Computed values

## TaCo2Ga (space group I4/mmm)
HSE06 results
near-Fermi-level density of states (DOS, window half-width ≈ 0.4 eV): 0.251 states/eV per atom
spin polarization near E_F: 7.74 %
highest spin moment of any atom: 1.357 Bohr magnetons

## ordered GaAs0.8Sb0.2 (space group I-4m2), lattice parameters set to In5As4Sb values
PET-MAD-S 1.6 (machine-learned potential) results
remark: without LO-TO splitting
top zone-centre optical mode: 222 cm-1

## Ti3Si4C7 (space group R3m), (10-10) biaxial strain, ε = -1%
PBEsol results
remark: doubtful
average ε_∞: 12.83
zero-frequency electronic refractive index (directional average): 3.582

## NaLiCdSnS3Se (space group P1)
WC results
electron band mass: 0.22 m_0

## BiTeF (space group P3m1), uniaxial ε_[11-20] = +1.6%, ε_⊥ = 0
rVV10 results
remark: without LO-TO splitting
top zone-centre optical mode: 163 cm-1

## B33 NiTi (space group Cmcm), -1.5% biaxial strain in the (001) plane, other dimensions held
MACE-MPA-0 (machine-learned potential) results
remark: without LO-TO splitting
top zone-centre optical mode: 227 cm-1

## NiAuSn (space group I4/mmm), uniaxially strained by -1.5% along [100]
SCAN+rVV10 results
near-Fermi-level density of states (DOS, window half-width ≈ 0.2 eV): 0.653 states/eV per atom

## ordered AlSe0.5S0.5 (space group P2/m)
HSE06 results
enthalpy of formation: -0.9 eV atom⁻¹

## BaSr2Ca2Te5 (space group C2/m)
MACE-MPA-0 (machine-learned potential) results
bulk modulus B: 34 GPa

## Ca2PtAuP2 (space group P-6m2), +4.5% biaxial strain in the (001) plane
r2SCAN results
lattice parameter along the a axis: 4.083 Å
cell length c: 8.658 Å
theoretical density: 6.849 g cm⁻³
avg. NN distance r_NN: 2.610 Å
shortest Pt–neighbor distance in the first coordination shell: 2.366 Å
longest Pt–X distance (X = first-shell neighbor): 2.422 Å

## PNO (space group I212121), (010) biaxial strain, ε = -1%
HSE06 results
calculated electronic band gap: 6.8 eV

## Sr4PtPd (space group P-1)
HSE06 results
near-Fermi-level density of states (DOS, window half-width ≈ 0.4 eV): 0.410 states/eV per atom

## TiNiCuAl (space group F-43m), under 12 GPa
PBEsol results
average volume per atom: 12 Å3/atom

## Na2LiTlI4 (space group Cmmm), (010) biaxial strain, ε = -0.5%
PET-MAD-S 1.6 (machine-learned potential) results
average volume per atom: 34 Å3/atom

## PbZnS2 (space group Pmn21), at 1 GPa
r2SCAN results
remark: without LO-TO splitting
top zone-centre optical mode: 349 cm-1

## tetragonal scheelite bismuth vanadate, uniaxially strained by +2% along [001]
PBEsol results
frequency of the lowest Γ-point optical mode (negative values denote imaginary frequencies): 64.92 cm-1
average ε_∞: 7.106
zero-frequency electronic refractive index (directional average): 2.666
refractive index difference n_e − n_o: -0.228
measured: unstrained BiVO4 (phase not stated): refractive index 2.45 (single crystal, at 670 nm, mean refractive index)